Computed values

C₁₃H₁₁BrF₃NO₄ (P1̄, no. 2); r²SCAN; r2SCAN gap without the coupling 3.56 eV
Sr₆N₃H₂Cl (P3̄m1, no. 164); r²SCAN; r2SCAN gap without the coupling 2.19 eV
TlGeBr₂Cl (Cm, no. 8); r²SCAN; r2SCAN gap without the coupling 1.05 eV
CsScGeCl₆ (P312, no. 149); r²SCAN; r2SCAN gap without the coupling 3.43 eV
Ag₁₀Si₃S₁₁ (P1̄, no. 2); r²SCAN; r2SCAN gap without the coupling 1.39 eV
Na₈GeP₄ (Fd3̄m, no. 227); r²SCAN; r2SCAN gap without the coupling 0.66 eV
ordered Cs₀.₅K₁.₅Se (Pmc2₁, no. 26); r²SCAN; r2SCAN gap without the coupling 2.66 eV
KBeScTe3 (Cmcm); r²SCAN; r2SCAN gap without the coupling 1.14 eV
Ba2HfOS3 (Immm); r²SCAN; r2SCAN gap without the coupling 2.03 eV
CuZn₂AlTe₄ (I4̄2m, no. 121); r²SCAN; r2SCAN gap without the coupling 1.72 eV
BiSF (P3m1); r²SCAN; r2SCAN gap without the coupling 1.79 eV
ordered K₁.₅Li₀.₅CrO₄ (P3̄m1, no. 164); r²SCAN; r2SCAN gap without the coupling 3.24 eV